{"compound": "Pb1 Se2 Zn1", "space_group": "R3m", "system": "1.5 GPa", "method": "PBE", "calculated Eg^dir [eV]": 1.518}
{"compound": "Ge1 Ni3 Pt1 Si3", "space_group": "Pm", "system": "+2% strain applied along the [100] axis", "method": "r2SCAN", "longest Ni–neighbour distance in the first coordination sphere [Å]": 2.854, "avg. transverse strain εT [%]": -0.625}
{"compound": "Ge1 Sc2 Se2 Te2", "space_group": "I-4m2", "system": "+0.75% strain applied along the [100] axis", "method": "PBE", "E_strain [meV atom⁻¹]": 0.434, "σ (uniaxial, tension positive) [GPa]": 0.862}
{"compound": "Se4 V1 Zr1", "system": "2D sheet", "method": "r2SCAN", "net magnetic moment μ [μB/atom]": 0.19}
{"compound": "ordered PbSe0.875Te0.125", "space_group": "C2/m", "system": "biaxial ε∥ = +1%, (100) plane", "method": "r2SCAN", "E_strain [meV atom⁻¹]": 1.286, "mean in-plane stress (negative in compression) [GPa]": 0.703}
{"compound": "Al2 B1 N6 Y3", "space_group": "P3m1", "method": "PBE", "directional harmonic mean hole mass ⟨1/mh*⟩⁻¹ [mₑ]": 3.434}
{"compound": "Al2 Sn1 Zr1", "space_group": "Pmm2", "method": "r2SCAN+rVV10", "calculated band-gap energy [eV]": 0.00}
{"compound": "Ge2 O6 Pb1 Sr1", "space_group": "P4/mmm", "system": "+2.25% strain applied along the [001] axis", "method": "PBEsol", "average volume per atom [A^3/atom]": 11.3}
{"compound": "Al2 C1 Ge1 Zn1", "space_group": "P3m1", "system": "16 GPa", "method": "rSCAN", "average DOS within approximately ±0.2 eV of the Fermi level [states/eV per atom]": 0.298}
{"compound": "ordered Si0.5Ge0.5", "space_group": "R-3m", "method": "MACE-MPA-0 (machine-learned potential)", "average volume per atom [A^3/atom]": 21.7}
{"compound": "KAgCl2", "space_group": "P-3m1", "system": "on the lattice of RbAgCl2", "method": "r2SCAN", "directional harmonic mean hole mass ⟨1/mh*⟩⁻¹ [mₑ]": 1.759}
{"compound": "Cu4 Ni1 Pd1 Sn2", "space_group": "Pmm2", "system": "biaxial ε∥ = -1%, (001) plane", "method": "LDA", "average DOS within approximately ±0.2 eV of the Fermi level [states/eV per atom]": 0.386}
{"compound": "Fe5 Ni3", "space_group": "Cmmm", "method": "PBE", "remark": "doubtful", "calculated band-gap energy [eV]": 0.00}
{"compound": "As1 B2 Ga1 N2", "space_group": "P3m1", "method": "LDA", "formation enthalpy [eV atom⁻¹]": -0.38}
{"compound": "Pb3ZrTi2O9", "space_group": "P4mm", "method": "MACE-MPA-0 (machine-learned potential)", "remark": "doubtful: it includes the strain energy of another functional's geometry", "formation enthalpy [eV atom⁻¹]": -2.49}
{"compound": "anti-CdI2-type Ta2C", "system": "biaxial ε∥ = -1.5%, (0001) plane", "method": "revPBE", "remark": "doubtful: the k-mesh, or the interpolation on it, may be too coarse", "average DOS within approximately ±0.2 eV of the Fermi level [states/eV per atom]": 0.230, "average electron speed at the Fermi level [10⁵ m/s]": 4.081}
{"compound": "SrCaTiSnO6", "space_group": "Pmmm", "method": "LDA+U", "average volume per atom [A^3/atom]": 12.3}
{"compound": "Ag1 Au1 Cu2 Sn4", "space_group": "P3m1", "method": "PBE", "average volume per atom [A^3/atom]": 21.6}
{"compound": "Ag3 Mn1", "space_group": "Pmm2", "method": "PET-OMat-S (machine-learned potential)", "lowest optical phonon frequency at Γ (imaginary shown as negative) [1/cm]": 73.02}
{"compound": "O5 Ti1 W1", "space_group": "Pmn21", "system": "(100) plane strained biaxially by +1.5%, remaining dimensions unchanged", "method": "PBE", "mean distance to the closest neighbouring atom [Å]": 1.817, "minimum distance from W to its nearest neighbors [Å]": 1.771, "longest W–neighbour distance in the first coordination sphere [Å]": 2.207}
{"compound": "Si8 Ti3 W1", "space_group": "Amm2", "system": "+2% strain applied along the [100] axis", "method": "PBE", "length of lattice vector a [Å]": 7.300, "b lattice parameter [Å]": 3.503, "c-axis length [Å]": 13.51, "mass per unit volume [g/cm^3]": 5.306, "mean distance to the closest neighbouring atom [Å]": 2.515, "minimum distance from Ti to its nearest neighbors [Å]": 2.580}
{"compound": "Hf3 O8 V1", "space_group": "C2/m", "method": "WC", "highest spin magnetic moment among all atomic sites [Bohr magnetons]": 0.968}
{"compound": "GeBi4Te7", "space_group": "P-3m1", "experimental value": "density = 7.638 g/cm³ (trigonal, calculated from X-ray cell), a = 4.351 Å (trigonal)", "method": "rev-vdW-DF2", "mass per unit volume [g/cm^3]": 7.477, "mean distance to the closest neighbouring atom [Å]": 3.083, "length of lattice vector a [Å]": 4.389, "c-axis length [Å]": 23.99, "Bi-site bond length averaged over the 6 nearest neighbours [Å]": 3.175}
{"compound": "La1 Mn1 Si2", "space_group": "Cmcm", "method": "PBEsol", "longest Mn–neighbour distance in the first coordination sphere [Å]": 2.381}